SiH3SiH–MoSi2(110) adsorption system (tetragonal substrate, molybdenum/silicon surface termination)
functional: rev-vdW-DF2
net Bader charge on the adsorbate: -0.37 e
work function change on adsorption (one adsorbate per 1.25 nm²): 0.19 eV
highest harmonic wavenumber of the adsorbate: 2114 cm-1

non-crystalline SiO2 with 4.1 surface OH groups per square nanometer, reaction O-[C4H12NSi]* + Hf(OiPr)4 → O-Hf(OiPr)3* + [C4H12NSi]OiPr (Hf(OiPr)4 = tetraisopropoxohafnium) at a full inhibitor layer of bis(dimethylamino)dimethylsilane (bound by SiMe2(NMe2)2 + H* → SiC4H12N* + C2H7N; 2.1 per nm²), less one molecule per cell,, A = 1.45 nm² per cell
functional: HSE06-D3(BJ)//r2SCAN+rVV10
remark: not checked against measurements; an unconfirmed saddle; one patch of a glass that a learned potential made; the reference layer relaxed to a lower form; the slab has a lower form
transition-state energy (relative to the separated reactants): 0.57 eV

P21/c monoclinic phase of HfO2 with Ce dopants occupying 6.25% of cation sites, +2% biaxial strain relative to the polar phase's (001) plane, lowest-energy orientation for this phase, one Hf30Ce2O64 SQS cell
functional: r2SCAN+rVV10
remark: not checked against measurements
mean static permittivity (at fixed strain): 18.2
static permittivity normal to the film (at fixed strain, with its long axis in the film's plane and its twofold axis in the film's plane): 20.7
mean optical permittivity: 4.68
lowest principal static permittivity (at fixed strain): 15.4
middle principal static permittivity (at fixed strain): 18.4
highest principal static permittivity (at fixed strain): 20.7

atomic S adsorbed on fluorinated monoclinic HfO2(-111), with 18.3 F per nm², θ = 0.76 nm⁻²
functional: RPBE-D3//r2SCAN+rVV10
remark: not checked against measurements; the surface is metastable, as it has a lower form; a bond of the surface opens
adsorption energy (negative if bound): -1.62 eV

hydrogenated amorphous silicon, with 10% H (modelled as H12Si108), reaction Si-Si + NH3 → Si-NH2 + H-Si of one molecule with one Si-Si bond, mean over 3 typical bonds
functional: PBE0-D3(BJ) on r2SCAN+rVV10 geometries
remark: barely checked against measurements; a learned potential made the glass; some cells of the glass have a lower form; probably about 0.2 eV too low, to judge by coupled cluster on molecules; many such bonds gave no path; at some sites a higher saddle may lie on the way
transition-state energy (relative to the free gas and the empty glass): 3.46 eV

a single W adatom on Ru(0001) under 1.5% of biaxial compression
functional: RPBE
remark: not checked against measurements
hopping diffusion barrier in the easiest direction: 0.609 eV

diamond cubic Si, Ta substitutional (Ta_Si), charge state -1, 2 unpaired electrons, free-carrier scattering neglected, defect concentration 1 × 10²⁰ cm⁻³
functional: HSE06 (partly with r2SCAN force constants) + T-matrix and Boltzmann transport
remark: the same calculation in r2SCAN missed its lab check on dopants that give free carriers; leaves out scattering by the defect's spin or reorientation; from a small supercell, whose images affect the defect strongly
mean phonon-defect scattering rate from the force-constant change alone (1 THz): 0.20 ns⁻¹
mean phonon-defect scattering rate from the force-constant change alone (1.5 THz): 1.1 ns⁻¹
mean phonon-defect scattering rate from the force-constant change alone (2 THz): 4.1 ns⁻¹
mean phonon-defect scattering rate from the force-constant change alone (3 THz): 53 ns⁻¹
mean phonon-defect scattering rate from the force-constant change alone (4 THz): 230 ns⁻¹
mean phonon-defect scattering rate from the force-constant change alone (6 THz): 110 ns⁻¹

amorphous In-Ga oxide (In:Ga = 1:1), O atom (bonded to 3 Ga at 1.83 to 1.94 Å), defect-free, quenched sample 2
functional: r2SCAN with semicore states
remark: such values missed their lab check; a learned potential made the glass
quadrupole coupling C_Q of ¹⁷O: 5.46 MHz